According to rigid-ion Morse (force field), SiGe<sub>3</sub>O<sub>8</sub> in P-4m2 (remark: doubtful: the cell and its end members may not have kept one structure) has an enthalpy of mixing ΔH<sub>mix</sub> from the Fd-3m end members SiO<sub>2</sub> and GeO<sub>2</sub> of 7.202 meV per atom.